Simulation summary

Q: What does r2SCAN+rVV10 give for calcium-doped wurtzite ZnO (25% of cation sites) ((0001) film at +3% biaxial strain, one quasi-random Zn36Ca12O48 cell) (remark: not checked against measurements)?
A: The ε_11^S (static, ⊥ c) is 9.01 and the κ_33 (static, fixed strain) is 11.44.